First-principles data

## ordered TiCuGe0.5Si0.5 (P4/nmm, no. 129), (112) slab
r²SCAN results
γ_surf: 1.62 J/m^2

## ordered InSb0.25As0.25P0.5 (I-4, no. 82)
the study of doping limits (r2SCAN+rVV10, against HSE06's band edges) results
p-type pinning energy relative to the VBM: -0.50 eV
E_CBM − E_pin for n-type doping: -0.96 eV

## ThCeO4 (P-3m1, no. 164)
r2SCAN+rVV10 results
volumetric mass density: 8.70 g/cm^3
E_coh: 7.64 eV/atom

## CuNi2Ge3 (Cmmm, no. 65)
r²SCAN results
modulus of elasticity in shear: 53 GPa
elastic modulus (E): 141 GPa

## AgRa6S5 (Cmcm, no. 63)
r2SCAN+rVV10 results
ΔHf: -1.92 eV/atom

## 2H-WS2 (P63/mmc)
r²SCAN results
bulk elastic modulus: 44 GPa
measured: bulk modulus = 61 GPa

## Ni2GeAs (P-6m2, no. 187)
LDA results
ΔHf: -0.37 eV/atom

## Bi8Se (P-3m1, no. 164), (01-12) slab
r2SCAN+D4 results
γ_surf: 0.36 J/m^2

## AlCuCa (Imma, no. 74)
r²SCAN results
bulk elastic modulus: 67 GPa

## Pd2Y3 (P4/mbm, no. 127), no spin
r²SCAN results
mean atomic volume: 24.1 Å^3/atom

## chalcopyrite BeGeAs2
G₀W₀@r2SCAN (with r2SCAN's spin-orbit coupling added) results
calculated smallest direct gap from G0W0 with spin-orbit coupling: 1.80 eV
calculated minimum direct gap minus fundamental gap from G0W0 with spin-orbit coupling: 0.37 eV

## NaSr2Si2PN6 (P21/c)
PBEsol results
net spin moment: 0.00 μB/atom

## Be3P2O8 (R3, no. 146), (10-11) slab
r²SCAN results
remark: may be polar
γ_surf: 1.20 J/m^2

## MgLi2O2 (P-3m1, no. 164)
r²SCAN results
mean atomic volume: 8.4 Å^3/atom

## Ba2BO3Br (P-3m1, no. 164)
r2SCAN+rVV10 results
mean atomic volume: 20.6 Å^3/atom

## Sc34SrO5N30 (I4/m, no. 87)
r²SCAN results
mean atomic volume: 11.5 Å^3/atom

## Ti2NiCuBa4O12 (C2/m, no. 12)
r²SCAN results
net spin moment: 0.00 μB/atom

## TbNdCs2Te4 (Pmma, no. 51)
r²SCAN results
ΔHf: -1.68 eV/atom

## Re2MgN4 (Cmc2_1, no. 36)
r²SCAN results
ΔHf: -0.51 eV/atom

## Nd(IO3)3 (P21/c)
r²SCAN results
volumetric mass density: 5.50 g/cm^3
signed distance to the hull of all other phases (positive above): -109 meV per atom
measured: Nd(IO3)3 (phase not stated): density = 5.44 g/cm³ (calculated X-ray density)

## MgGe30TcTe32 (Cm, no. 8)
r2SCAN+rVV10 results
modulus of elasticity in shear: 28 GPa
elastic modulus (E): 69 GPa

## GaO (Pbca)
r²SCAN results
mean atomic volume: 14.3 Å^3/atom

## Na3PoF (Pm-3m, no. 221)
r2SCAN+rVV10 results
mean atomic volume: 21.0 Å^3/atom

## TaLaSiO6 (P312, no. 149)
r²SCAN results
ΔHf: -3.25 eV/atom

## MnBi7GdGe7Te20 (Cm, no. 8)
r2SCAN+rVV10 results
mean atomic volume: 31.1 Å^3/atom

## PdRb8I6 (Pm-3m, no. 221)
r2SCAN+rVV10 results
volumetric mass density: 3.90 g/cm^3
signed distance to the hull of all other phases (positive above): 71 meV per atom
E_coh: 2.62 eV/atom

## In2ZnNb4C2 (R3m, no. 160)
r²SCAN results
ΔHf: -0.38 eV/atom

## YHf2O5Cl (P21/c)
HSE06 results
calculated minimum direct band gap: 5.59 eV

## AlNaO2 (Pna2_1, no. 33)
the Bethe-Salpeter equation (on r2SCAN's bands) results
S1 exciton binding energy (BSE): 0.977 eV
energy of the first non-dark singlet exciton relative to the lowest singlet: 415 meV
exciton singlet–triplet splitting: 159.5 meV

## Ti2MnO6 (C2/m, no. 12)
r2SCAN+U results
calculated minimum direct band gap: 1.64 eV

## Zr3Hf4BiO16 (P1, no. 1)
HSE06 results
calculated band gap in the presence of spin-orbit coupling: 1.74 eV

## ZnCs2Te2 (Ibam, no. 72)
r²SCAN results
bulk elastic modulus: 16 GPa